First-principles data

PBEsol gives intergranular magnesium diffusion along the Σ3(112)[1-10] symmetrical tilt boundary in fcc rhodium (remark: the same calculation in r2SCAN missed its lab check) an activation energy for diffusion along [1-10] (including any defect formation energy) of 2.74 eV, an activation energy for diffusion along [11-1] (including any defect formation energy) of 2.85 eV, an activation energy in the easiest direction minus the bulk value of -1.19 eV and a difference between grain-boundary and bulk activation energies plus segregation energy (lowest-barrier direction) of -1.42 eV. RPBE gives Si diffusion along the (20-21)[1-210] symmetric tilt grain boundary in hcp Ru (remark: the same calculation in r2SCAN missed its lab check) an activation energy for diffusion along [1-210] (including any defect formation energy) of 2.70 eV, an activation energy for diffusion along [10-1-4] (including any defect formation energy) of 3.85 eV, an activation energy in the easiest direction minus the bulk value of -1.32 eV and a difference between grain-boundary and bulk activation energies plus segregation energy (lowest-barrier direction) of -1.96 eV. RPBE predicts that grain boundary diffusion of Ru along the Σ5 (210)[001] symmetric tilt grain boundary in fcc Ir (remark: the same calculation in r2SCAN missed its lab check) has an activation energy for diffusion along [001] (including any defect formation energy) of 2.63 eV and an activation energy for diffusion along [1-20] (including any defect formation energy) of 3.00 eV. PBEsol predicts that Cl diffusion along the Σ13 (320)[001] symmetric tilt grain boundary in fcc Cu (remark: the same calculation in r2SCAN missed its lab check) has an activation energy for diffusion along [001] (including any defect formation energy) of 1.18 eV and an activation energy for diffusion along [2-30] (including any defect formation energy) of 1.51 eV. RPBE gives titanium volume diffusion in crystalline fcc aluminum (remark: the same calculation in r2SCAN missed its lab check) a Q = E_f + Em (E_f = 0 if no defect must form) of 2.06 eV.